antipolar Pbca phase of Hf0.5Zr0.5O2 with Tm substituted on 6.25% of the cation sites and 1.56% of the O sites vacant for charge compensation, fully relaxed, single Hf15Zr15Tm2O63 SQS
functional: HSE06 on r²SCAN+rVV10 geometries
remark: not checked against measurements; 4f levels left out
shift of the highest occupied level from its position in the polar Pca2_1 phase, using anion alignment: -0.10 eV
ΔE_CBM vs polar Pca21 phase (anion alignment): 0.03 eV

tetragonal P42/nmc HfO2 with C occupying 3.12% of anion sites and compensating V_O on 3.12% of O sites, fully relaxed Hf32C2O60 supercell
functional: HSE06 on r²SCAN+rVV10 geometries
remark: not checked against measurements; the tetragonal cell is distorted, and is tetragonal only on average
shift of the highest occupied level from its position in the polar Pca2_1 phase, using anion alignment: -1.69 eV
ΔE_CBM vs polar Pca21 phase (anion alignment): 0.26 eV

Y-V co-doped m-HfO2 (P21/c), 3.12 cat% Y and 3.12 cat% V, fully relaxed, single Hf30YVO64 SQS
functional: HSE06 on r²SCAN+rVV10 geometries
remark: not checked against measurements
shift of the highest occupied level from its position in the polar Pca2_1 phase, using anion alignment: 0.01 eV
ΔE_CBM vs polar Pca21 phase (anion alignment): -0.14 eV

HfO2 + 3.12 at.% Al + 3.12 at.% P (cation basis), orthorhombic Pbca, antipolar, fully relaxed, single Hf30AlPO64 SQS
functional: HSE06 on r²SCAN+rVV10 geometries
remark: not checked against measurements; a more distorted form of the stress-free polar phase is lower
shift of the highest occupied level from its position in the polar Pca2_1 phase, using anion alignment: -0.01 eV
ΔE_CBM vs polar Pca21 phase (anion alignment): -0.19 eV